α-cristobalite SiO2(101) slab bearing 4.9 single silanols (≡Si-OH) per square nanometer of surface, band of the torsion of OH bonded to Si (one mode per cell) at the reacting site before the step O-MoCl4* + H2O → O-MoCl3(OH)* + HCl (earlier: MoCl5 binds at O-H and loses Cl as HCl), supercell cross-section 1.6 nm²; r²SCAN+rVV10 (remark: such values missed their lab check in r2SCAN+rVV10); ν̃_harm: 524 1/cm; harmonic freq. (deuterated, H → D): 384 1/cm
otherwise H-covered Si(001)-2×1, band of the twist of BH2 bonded to Ge and Si (one mode per cell) at the reacting site after the step BH3(g) → BH2* + H* (at the two atoms of one dimer (bare Si and bare Ge)), 2.4 nm² cell; r²SCAN+rVV10 (remark: the product may have lower forms); ν̃_harm: 692 1/cm; harmonic freq. (deuterated, H → D): 504 1/cm
β-Si3N4(0001) covered with NH2 (6.0 nm⁻²) and NH (6.0 nm⁻²), gain peak (mostly the symmetric C-H stretch of CH3 bonded to Si) in the infrared difference spectrum (after less before, reacting groups only, field normal to the surface, 20 cm-1 line width) of the step N-H* + SiMe2(NMe2)2 → N-SiMe2(NMe2)* + HNMe2, supercell cross-section 1.5 nm²; r²SCAN+rVV10 (remark: such values missed their lab check in r2SCAN+rVV10; the product may have lower forms); ν̃_harm: 2999 1/cm
monoclinic HfO2 in P21/c, #14, H interstitial (H(i)), charge +1, C1 symmetry, local vibrational mode: the highest of 2, mainly a stretch of O-H; RPBE at r²SCAN's lattice; ν_harm: 3416 1/cm